Computed values

r2SCAN+rVV10 run on HF adsorbed on hydroxylated wurtzite ZnO(10-10), with 3.0 terminal OH, 3.0 bridging OH and 3.0 H2O per nm², coverage 0.75 per nm², intact (remark: not checked against measurements; at best metastable, as a reacted form is lower in r2SCAN+rVV10) finished: adsorption energy (negative if bound) = -0.84 eV
r2SCAN+rVV10 run on GaCl3 adsorbed on the clean NiAl(110) surface, associative (non-dissociative) adsorption at 1.08 nm⁻² (remark: this method missed its lab check; counts from the monomer, though the vapour can be largely dimers; at best metastable, as a reacted form is lower in r2SCAN+rVV10) finished: adsorption energy (negative if bound) = -2.18 eV